Calculated properties

Calculations on the complex formed by the O self-interstitial and the O self-interstitial (O(i)–O(i)) in monoclinic Ga2O3 (charge -1, spin 1/2, about Ci symmetry, nucleus: O with 4 Ga at 1.98 to 2.13 Å, 2.34 Å from the atom with the most spin, mean of 2 alike) with r²SCAN on HSE06 geometries (remark: this charge is never the stable one) yield a ¹⁷O quadrupolar coupling constant CQ of -1.24 MHz and an integrated spin magnetization in the atom's Voronoi volume of 0.044 electrons.
Calculations on the aqueous cleavage of the Sb-O bond of Sb(OH)2-OSb(OH)2 (a cluster model of the native oxide of a III-V compound of Sb) by HF2⁻ (3 further explicit waters, etchant at 1 mol/L, associative path) with r²SCAN-D4/SMD//B3LYP-D4 (remark: this method missed its lab check) yield a G(reactant complex) − G(separated reactants) at 25 °C of 3.8 kJ/mol, a ΔG‡(TS1) vs. separated reactants (Sb–F formation + H transfer, 25 °C) of 23.7 kJ/mol, a ΔG(INT1, adduct) at 25 °C relative to separated reactants of 13.6 kJ/mol, a G_rel of the 2nd TS (2 H transfers, T = 25 °C, zero at isolated reactants) of 16.6 kJ/mol, a G(INT2, adduct) − G(separated reactants) at 25 °C of 5.8 kJ/mol and a ΔG of the product complex vs. separated reactants (25 °C) of -15.9 kJ/mol.
With r²SCAN+rVV10, we obtain for a slab model of the orthorhombic Pbcn HfO2 (110) surface (free-standing, 3 cation layers) (indexed on a 4.9 × 5.7 × 5.2 Å cell, bare) (remark: not checked against measurements) a mean interplanar spacing of cation planes 1 and 2 over both film surfaces, indexed from each surface inwards of 3.689 Å.
With r²SCAN+rVV10, we obtain for the reaction Si (second layer) + Ge (top layer) → Si (top layer) + Ge (second layer) (direct exchange between the top two layers; the two bonded atoms swap places directly, with no adatom or vacancy to help) on clean Si(001)-2×1, with its top layer of Ge (2.36 nm² cell) (remark: not checked against measurements) a reaction energy (negative = exothermic) of 0.34 eV and a reaction energy for forming the product at the most favorable site found of 0.19 eV.
With ωB97M-V//r²SCAN+rVV10, we obtain for the reaction [C4H12NSi]* + RuCpEt(CO)2 → [C4H12NSi]Ru(C5H5)Et(CO)* + CO (RuCpEt(CO)2 = dicarbonyl(cyclopentadienyl)(ethyl)ruthenium) at a full inhibitor layer of bis(dimethylamino)dimethylsilane (bound by SiMe2(NMe2)2 + H* → SiC4H12N* + C2H7N; 0.7 per nm²) on methylated a-SiO2 (SiOCH model) with 2.8 Si-CH3 and 1.4 OH per nm² (1.45 nm² cell) (remark: not checked against measurements; one patch of a glass that a learned potential made; the slab may have a lower form) a reaction energy before product desorption, relative to the separated reactants of 0.77 eV and a reaction energy to the fully separated products, referenced to the separated reactants of 0.77 eV.
Calculations on the aqueous-phase reaction of water with SiH2(OH)–OSiH3 (hydrogen silsesquioxane cluster model) that breaks the Si–O bond (3 further explicit waters, in pure water, associative path) with LC-ωPBE-D3(BJ)/SMD//B3LYP-D4 (remark: this method missed its lab check; the change with temperature is unreliable) yield a log10 of the Eyring rate constant per bond (s⁻¹) in pure water at 80 °C of -1.2 and a log10 of the Eyring rate constant per bond (s⁻¹) in pure water at 160 °C of -0.3.
With ωB97M-V//ωB97X-D3(BJ), we obtain for CF3COOH(g) dissociating to CF3CO(g) and OH(g) (parent molecule: trifluoroacetic acid) (remark: not checked against measurements) a BDE at 0 K of 4.67 eV.
With transition-state theory on HSE06-D3(BJ)//r²SCAN+rVV10, we obtain for the reaction HfCl4 → HfCl3* + Cl* (dissociative adsorption) on bare rutile TiO2(110) (1.15 nm² cell) (remark: r2SCAN+rVV10 missed its lab check on barriers; sensitive to the slab's thickness) a base-10 logarithm of the rate constant (s⁻¹) at 100 °C, with the adsorbed state as the initial state of 9.0, a base-10 logarithm of the rate constant (s⁻¹) at 200 °C, with the adsorbed state as the initial state of 10.0, a base-10 logarithm of the rate constant (s⁻¹) at 300 °C, with the adsorbed state as the initial state of 10.7 and a base-10 logarithm of the rate constant (s⁻¹) at 400 °C, with the adsorbed state as the initial state of 11.1.
With r²SCAN+rVV10//rev-vdW-DF2, we obtain for HI* dissociation to H* and I* on the Al/Ni-terminated NiAl(110) surface (remark: not checked against measurements) a ΔE_rxn (species adsorbed separately) of -1.88 eV.
With LAK on r²SCAN geometries, we obtain for a Zn atom (bonded to 5 O; 3.00 Å from the defect) at an O vacancy holding one H (charge -1; as H on metal; the missing O was bonded to 1 In and 3 Zn; nearest metals In at 1.4 Å, Zn at 2.2 Å, Zn at 2.4 Å, Zn at 3.0 Å and In at 3.2 Å) in amorphous form of InGaZnO4 (remark: such values missed their lab check; a learned potential made the glass; metals trap two of the electrons, and in HSE06 such forms are almost never as stable as charge +1; includes a lasting rearrangement of the glass) a QCC C_Q for Zn-67 of 36.5 MHz.
Calculations on interstitial O in amorphous In-Ga-Zn oxide (In:Ga:Zn = 2:1:1) (at a site where it rests at charge 0 as a peroxide ion, with O bonded to Zn at 2.09 Å, Zn at 2.13 Å, In at 2.36 Å, and O bonded to Ga at 1.95 Å, Zn at 2.08 Å, In at 2.36 Å, Fermi level at the conduction band minimum, against ½O2) with HISS (remark: a learned potential made the glass; not checked against measurements, and a related check on crystals missed; a single hole may be bound too weakly; one site in one model; includes a lasting rearrangement of the glass) yield a formation energy at charge -1 of -0.07 eV.
Calculations on H3PO4-mediated Si–N bond scission in the SiCN model cluster Si(NH2)3-NHCH3 in water (3 further explicit waters, etchant at 1 mol/L, associative path) with ωB97M-V/SMD//B3LYP-D4 (remark: this method missed its lab check) yield a Gibbs free energy of the third intermediate (adduct) relative to the separated reactants at 25 °C of -85.7 kJ/mol, a free energy of the Si–N bond-breaking transition state TS4 relative to the isolated reactants at 25 °C of -44.1 kJ/mol and a ΔG of the product complex vs. separated reactants (25 °C) of -145.0 kJ/mol.
With ωB97M-V/SMD//B3LYP-D4, we obtain for Si nitride Si-N bond cleavage by H2PO4⁻ (SiF3-N(SiH3)2 cluster, aqueous phase) (3 further explicit waters, etchant at 1 mol/L, an alternative to the lowest path found, associative path) (remark: this method missed its lab check; ωB97M-V's Si-N barriers are far below those from measured etch rates) an activation free energy at 25 °C (largest rise from the reactants or any earlier minimum) of 50.5 kJ/mol.
With LDA on r²SCAN+rVV10 geometries, we obtain for a polar o-phase (Pca21) ZrO2 (111) film with 5 layers of metal ions and vacuum on both sides (polar axis c, with 6 H2O taken up on each face per 46 Å² cell) (remark: not checked against measurements; some molecules are loosely bound and turn easily; sensitive to the arrangement of H) a vacuum level difference between the polar faces (positive minus negative) of -2.59 eV.
Calculations on K on Mo's site in 2H-MoS2 (space group P63/mmc) with DFT-HSE06 (remark: not converged with the cell's size; a lower state may be missing) yield a (1-/2-) CTL above the VBM of 0.65 eV and a (1-/2-) CTL below the CBM of 0.80 eV.
Calculations on the reaction TiCl(NH2)2(g) + e⁻ → TiCl(NH2)⁺(g) + NH2(g) + 2e⁻ with B2GP-PLYP-D3(BJ)//ωB97X-D3(BJ) (remark: not checked against measurements) yield a thermochemical threshold Eth(0 K) of 11.18 eV.
With optB88-vdW//rev-vdW-DF2, we obtain for HfI2* + H* → HfI* + HI* on the Si-terminated HfSi(210) surface (b < c < a) (remark: the same calculation in rev-vdW-DF2 missed its lab check; the saddle is only one stage's, and another may be higher; DFT didn't follow the whole path) a transition-state energy relative to the separately adsorbed reactants of 2.74 eV.
With harmonic transition-state theory on r²SCAN+rVV10//rev-vdW-DF2, we obtain for bond cleavage in adsorbed CH3CH2CH3 yielding CH3CHCH3* + H* on the Mo/Si termination of tetragonal MoSi2(110) (remark: the same calculation in rev-vdW-DF2 missed its lab check on barriers) a log10 of the forward rate coefficient in s⁻¹ at 200 °C of 1.8, a log10 of the forward rate coefficient in s⁻¹ at 300 °C of 3.6, a log10 of the forward rate coefficient in s⁻¹ at 400 °C of 4.8, a log10(k_rev/s⁻¹) at 300 °C, per site at unit coverages of 7.6 and a log10 of the reaction probability per incident gas molecule at 300 °C of -7.4.
Calculations on the CHCHCHCHCH adsorbate on a Ni/Si-terminated NiSi(010) slab (bulk axes b < a < c) with r²SCAN+rVV10//rev-vdW-DF2 (remark: the same calculation in rev-vdW-DF2 missed its lab check; the surface itself rearranges) yield a formation energy w.r.t. CH4(g) + H2(g) of 5.04 eV.
With HISS, we obtain for N_O in amorphous In-Ga-Zn-O (In:Ga:Zn = 5:1:6) (at an O site originally bonded to Zn at 1.94 Å, Zn at 1.97 Å, Zn at 2.03 Å, In at 2.10 Å) (remark: a learned potential made the glass; not checked against measurements, and a related check on crystals missed; a single hole may be bound too weakly; one site in one model) an effective correlation energy U_eff of 0.11 eV.
With DFT-r2SCAN, we obtain for polar orthorhombic (Pca2_1) HfO2, Si on 6.25% of cation sites, uncompensated O vacancies on 1.56% of O sites (stress-free, one quasi-random Hf30Si2O63 cell, uniform polarization reversal with oxygen crossing the cation planes, through Pbcm) (remark: the same calculation in r2SCAN+rVV10 missed its lab check; real films switch at far lower fields) an intrinsic coercive field from the maximum slope of the switching path, forward of 21.9 MV/cm and an ideal coercive field from the steepest point of the switching energy profile, backward of 20.1 MV/cm.
With CCSD(T)//ωB97X-D3(BJ), we obtain for the gas-phase fragmentation of Sn(SiH3) into atomic tin and SiH3 (remark: not checked against measurements; an atom's spin-orbit lowering may be too small) a BDE at 0 K of 2.11 eV.
Calculations on a free-standing (110) nanofilm (thickness 0.63 nm) of cubic AlRh (space group Pm-3m, #221) (3 atomic layers, with 8 H atoms/nm² adsorbed in an ordered layer on the top face, 300 K, current along [1-10]) with RPBE on rescaled r²SCAN geometries (remark: not checked against measurements) yield a ballistic Landauer conductance per width of 4.87 G₀/nm, a specific ballistic conductance Gb/A of 0.590 ×10¹⁵ S/m², a ballistic conductance per unit area normalised by its bulk value of 1.41, an electrical conductivity normalized to the bulk value for the same constant relaxation time of 1.09 and a ballistic conductance relative to the clean film along the same crystal direction of 0.891.
With transition-state theory on PBE0-D3(BJ), we obtain for the gas-phase reaction RuCpEt(CO)2 + H2O → RuCp(OH)(CO)2 + C2H6 (remark: not checked against measurements; the barrier from the reactants' complex may be much higher) a log10 of the rate per molecule in s⁻¹ at a co-reactant partial pressure of 100 Pa and 200 °C of -20.5, a log10 of the rate per molecule in s⁻¹ at a co-reactant partial pressure of 100 Pa and 300 °C of -16.5 and a log10 of the rate per molecule in s⁻¹ at a co-reactant partial pressure of 100 Pa and 400 °C of -13.6.
With r²SCAN+rVV10, we obtain for 8L WS2 (AbA BcB CaC AbA BcB CaC AbA BcB stacking) (sites lettered from the bottom, anions in capitals) (remark: not checked against measurements) an interlayer binding energy per unit area per interface of 22.47 meV Å⁻².
Calculations on planar-constrained hexagonal h-AlN with 8.33% of the cations replaced by In (stress-free, one quasi-random Al44In4N48 cell) with r²SCAN+rVV10 yield a cell volume per cation of 20.23 Å^3 and a c/a axial ratio of 1.273.
Calculations on an interstitial F atom (F(i)) in cubic AlMo3 (space group Pm-3n, #223) with LAK + defect scattering theory (remark: not checked against measurements) yield a residual resistivity per atomic percent in the dilute limit of 25.1 μΩ cm per at.%.
With B2GP-PLYP-D3(BJ)//ωB97X-D3(BJ), we obtain for the gas-phase dissociation AlHMeCl → AlHCl + CH3 (remark: not checked against measurements) a BDE at 0 K of 3.45 eV.
Calculations on SiI4 adsorbed on TiN(111), with a full layer of NH in the places of the next N (coverage 1.08 per nm², intact) with vdW-DF2 (remark: not checked against measurements; an idealized termination) yield an adsorption energy, defined as E(adsorbate/surface) − E(surface) − E(free adsorbate) of -0.95 eV.
Calculations on gaseous MoO(OMe)2 (name: dimethoxooxomolybdenum) with r²SCAN-D4//ωB97X-D3(BJ) (remark: not checked against measurements; a ground state's spin is unsure) yield an IP_vert of 6.91 eV, an adiabatic IE of 6.84 eV, a vertical first electron affinity of 0.31 eV and an electron affinity (adiabatic) of 1.04 eV.
With harmonic transition-state theory on r²SCAN+rVV10//rev-vdW-DF2, we obtain for the reaction MoCp2Cl2* + Al* → MoCp2Cl* + AlCl* on Mo(110) (remark: the same calculation in rev-vdW-DF2 missed its lab check on barriers; further bonds break past the saddle) a lg(kf/s⁻¹) at 200 °C, site-normalised, unit coverages of 11.3, a lg(kf/s⁻¹) at 300 °C, site-normalised, unit coverages of 11.7, a lg(kf/s⁻¹) at 400 °C, site-normalised, unit coverages of 12.0 and a log10(k_rev/s⁻¹) at 300 °C, per site at unit coverages of -16.0.
With scalar-relativistic Hartree-Fock, we obtain for a free pair of neutral magnesium and germanium atoms (lowest electronic state found, head-on collision, by centre-of-mass energy) (remark: not checked against measurements) an internuclear separation at closest approach for E = 1000 eV of 0.4562 Å and an internuclear separation at closest approach for E = 3000 eV of 0.302 Å.